First-principles data

(110) MgF2 surface, ligand transfer F* + SOCl2 → Cl* + SOFCl, which hands Cl to a top Mg atom (originally bonded to 5 F), lateral cell area of 1.58 nm² / r2SCAN+rVV10 / zero-point correction to the activation barrier from the adsorbed state: -0.03 eV / change in zero-point energy from the separated reactants to the transition state: 0.01 eV / ZPE contribution to the adsorption energy of the unreacted adsorbed state: 0.03 eV
GaP, V_P–N_P complex, charge 0, spin 1/2, about C1 symmetry, nucleus: Ga with 1 N at 2.03 Å and 3 P at 2.38 to 2.40 Å, 3.39 Å from the atom with the most spin / HSE06 (remark: this charge is never the stable one) / ∫(ρ↑ − ρ↓) dV over the atom's Voronoi cell: 0.015 electrons / N_s↑ − N_s↓ in the atom's PAW sphere: 0.006 electrons / p-projected spin magnetization within the atom's PAW sphere: 0.010 electrons / d-orbital spin population in the atom's PAW sphere: 0.003 electrons
adsorbate-free β-Si3N4(0001), surface Si atom (bonded to 3 N, and to N of the adsorbate; 0.2 Å below the adsorbate-free surface's top heavy atom; one of 2 alike) beside reacted SiH(NMe2)3 (split into C6H18N3Si (on N and Si) and H (on N)), adsorption density 0.67 nm⁻² / HSE06 ΔSCF on r2SCAN+rVV10 geometries (remark: its lab check passed, but had no case like this; the surface is metastable, as it has a lower form; other products may be lower) / Si 2p3/2 binding energy (referenced to the vacuum level of the adsorbate-free surface, calibrated to one measured line): 107.59 eV / Si 2p3/2 chemical shift referenced to the substrate's own Si 2p3/2 line: 0.78 eV
AlH3I* → AlH2I* + H* on θ-CuAl2(101) (Al/Cu-terminated) / rev-vdW-DF2 (remark: this method puts whole depositions too far uphill) / reaction energy with each species adsorbed separately: -0.29 eV